DFT results

Crystal & Space group & Method & Shear elastic modulus [GPa] & Young's modulus E [GPa] \\
\hline
Bi2 Mg1 Mn1 O6 & P21/c & DFT-r2SCAN & 71 & 179 \\
In2BiTe & R-3m & r2SCAN+rVV10 & 20 & 54 \\
Ge1 Hf1 Ir1 & Pnma & DFT-r2SCAN & 96 & 250 \\
Cd2Ta2O7 & Fd-3m & DFT-r2SCAN & 94 & 239 \\